DFT results

Crystal & System & Method & Ground-state Bader charge of Zr [e] & Change in Zr Bader charge relative to the perfect crystal [e] \\
\hline
baddeleyite (zirconium oxide) & $\mathrm{H_{i}}$–$\mathrm{Ta_{Zr}}$ center, charge 0, atom: Zr with 7 O at 2.05 to 2.31 Å and 1 H at 2.34 Å, 2.3 Å from the defect & r2SCAN meta-GGA & 2.65 & -0.01 \\